DFT results

r²SCAN with independent particles and HSE06's gap predicts that Al2Si2B2O5N2(PO4)(OH) (space group P1) (gap: HSE06, wavelength: 589, thickness: 500) has a polarization anisotropy of the absorption onset of 1.83 eV, an optical absorption coefficient α at 589 nm of 0.00 per μm, a maximum theoretical power conversion efficiency (PCE) of a solar absorber layer 500 nm thick of 0.0 %, an electronic contribution to the relative permittivity at the independent-particle level of 2.55 and an Abbe value of 60.1. r²SCAN+D4 gives P4S10 (space group P-1) a volume of 25 Å³/atom. HSE06 gives ZnSn3O7 (space group P2/m) a computed minimum vertical gap between the valence and conduction bands of 2.56 eV, a computed Eg^SOC of 2.57 eV, a density of 6.39 g/cm³ and a ΔE vs. competing phases of 37 meV/atom. r²SCAN+rVV10 predicts that Li₂Mg₃BeIn₂Te₈ (space group C2) has a shear modulus of 14 GPa and a Young modulus of 38 GPa. r²SCAN+rVV10 gives La₁₂CoNi₉Ir₂Al₁₂ (space group Pm) a shear modulus of 33 GPa and a Young modulus of 87 GPa. r²SCAN gives ErPdAs (space group F-43m) a volume of 21 Å³/atom. r²SCAN predicts that ScZrCdB₃ (space group P-3m1) has a weighted surface energy of the Wulff shape of 1.39 J m⁻², a percentage area of the main crystallographic form in the equilibrium habit of 54 %, a Wulff shape flatness of 2.67, a Wulff shape elongation of 1, a sphericity of the equilibrium crystal shape of 0.79 and a nanoparticle formation energy (size 5 nm) of -0.622 eV atom⁻¹. r²SCAN gives CsHf₁₂B₂₇ (space group P6/mmm) a density of 9.94 g/cm³, a ΔE vs. competing phases of 63 meV/atom, a cohesive energy (E_coh) of 7.00 eV atom⁻¹ and a DOS at EF of 0.12 per eV per atom.